1. monoclinic GeSe2O6 in P21/c: SevenNet-l3i5 (machine-learned potential) ΔEf -1.01 eV per atom